Computed values

free-standing (101) slab of polar orthorhombic (Pca21) HfO2 with 8 cation layers, polar axis c, with 2 × (OH⁻ added on the positive face and H⁺ added on the negative face) per 36 Å² cell / r2SCAN+rVV10 (remark: not checked against measurements) / change from the bulk in the spacing between cation layers 1 and 2 (counted from the polarization's positive face): -6.8 % / change from the bulk in the spacing between cation layers 2 and 3 (counted from the polarization's positive face): 4.3 % / change from the bulk in the spacing between cation layers 3 and 4 (counted from the polarization's positive face): -6.5 % / change from the bulk in the spacing between cation layers 4 and 5 (counted from the polarization's positive face): 2.1 % / change from the bulk in the spacing between cation layers 5 and 6 (counted from the polarization's positive face): -6.5 % / change from the bulk in the spacing between cation layers 6 and 7 (counted from the polarization's positive face): 4.3 %
m-ZrO2 (001) slab in vacuum (P21/c, 6 cation layers), at +3% biaxial strain, bare / r2SCAN+rVV10 (remark: this method missed its lab check) / change from the bulk in the spacing between cation layers 1 and 2 (counted from the surface, mean of both faces): 4.8 % / change from the bulk in the spacing between cation layers 2 and 3 (counted from the surface, mean of both faces): 2.1 % / change from the bulk in the spacing between cation layers 3 and 4 (counted from the surface, mean of both faces): 2.2 %